At the r2SCAN level, tetragonal Ti6Zn2AlIn3 (I4mm) shows an atomic volume of 17.2 Å^3/atom.
At the PBEsol+DMFT level, hexagonal RhAl5 (P-62m) shows a max. long-lived d moment (PM state) of 0.049 μB, a maximum instantaneous local moment of a d shell of 1.156 μB and a quasi-particle mass in units of the bare band mass of 1.024.
According to r2SCAN, tetragonal CeIrSi3 (I4mm) (fixed LuIrSi3 cell) (remark: without LO-TO splitting) has a highest-frequency Γ mode without LO–TO splitting of 434 1/cm.
According to LMBJ, tetragonal KInS2 (I-4m2) has an effective mass of electrons of 0.38 m₀.
At the PBEsol level, triclinic CsMgBeI5 (P1) shows a lowest ω_opt(Γ) (< 0 if imaginary) of 23.32 1/cm, a mean electronic dielectric constant ε_∞ of 3.609 and a long-wavelength index of refraction (isotropic average) of 1.900.
According to LDA, cubic NbNi5 (F-43m) (under 6 GPa pressure) has a DOS within ~0.2 eV of E_F of 0.715 states/eV per atom.
At the LDA level, tetragonal Pt6AlGe (I-42m) (remark: doubtful: it includes the strain energy of another functional's geometry) shows an enthalpy of formation of -0.52 eV per atom.
At the r2SCAN level, trigonal NaLi2AcP2 (P-3m1) (under biaxial strain of -3% in the (0001) plane) (remark: without LO-TO splitting) shows a highest-frequency Γ mode without LO–TO splitting of 409 1/cm.
According to LDA, cubic AgCuSb (F-43m) has a DOS within ~0.2 eV of E_F of 0.316 states/eV per atom, a ⟨v_F⟩ of 10.45 10⁵ m/s, an isotropic shear modulus μ (Hill approximation) of 27.02 GPa, a modulus of elasticity (Hill average) of 74.53 GPa, an elastic constant C11 of 134.3 GPa and an elastic constant C12 of 87.24 GPa.
At the optB86b-vdW level, orthorhombic TiAuZnSn (Pmmm) shows an enthalpy of formation of -0.31 eV per atom.
According to MACE-MPA-0 (machine-learned potential), tetragonal TiHfSb (I4mm) has an atomic volume of 19.7 Å^3/atom.
At the PBEsol level, tetragonal AlB3N4 (P-4m2) shows a lowest ω_opt(Γ) (< 0 if imaginary) of 278.2 1/cm.
According to PBEsol, monoclinic BaPbHfZrO6 (Cm) has an enthalpy of formation of -2.97 eV per atom.
According to MACE-MPA-0 (machine-learned potential), B19 MoIr (under biaxial strain of +2% in the (001) plane) (remark: without LO-TO splitting) has a highest-frequency Γ mode without LO–TO splitting of 179 1/cm.
At the HSE06 level, ZnCdHgO3 (P1) shows an effective mass of electrons of 0.11 m₀.
At the PBEsol level, LiTaN2 (I-42d) (on the lattice of LiVN2) (remark: without LO-TO splitting) shows a highest-frequency Γ mode without LO–TO splitting of 933 1/cm.
At the HSE06 level, tetragonal Rb2KTcO4 (I-4) (under 10 GPa pressure) shows a theoretical min. direct gap of 2.869 eV.
At the PBEsol level, orthorhombic AlInGa2As3Sb (Amm2) shows an enthalpy of formation of -0.20 eV per atom.
According to MACE-MPA-0 (machine-learned potential), tetragonal Au2HgPbTe4 (I-42m) (fixed Au2HgGeTe4 cell) (remark: without LO-TO splitting) has a highest-frequency Γ mode without LO–TO splitting of 150 1/cm.
According to HSE06, HfZr2Ni (P4/mmm) (on the lattice of HfZr2Pd) (remark: without LO-TO splitting) has a highest-frequency Γ mode without LO–TO splitting of 167 1/cm.
According to LDA, monoclinic Ti2HgCl4 (C2/m) (under 1 GPa pressure) (remark: without LO-TO splitting) has a highest-frequency Γ mode without LO–TO splitting of 426 1/cm.
At the PBEsol level, Zn4SSe2Te (Pmm2) (+2.4% shear strain between [100] and [010]) shows a lowest ω_opt(Γ) (< 0 if imaginary) of 49.91 1/cm.
According to rMS-RPBEl, rhombohedral VS2 (vanadium disulfide) (R-3m) (fixed NbS2 cell) has a net magnetization of 0.33 Bohr magnetons per atom.
According to r2SCAN, tetragonal ScNb2Mn3 (P4/mmm) (under 4 GPa pressure) (remark: doubtful: the cells may be in different spin or electronic states, so their differences needn't come from the stated change; without LO-TO splitting) has a highest-frequency Γ mode without LO–TO splitting of 231 1/cm.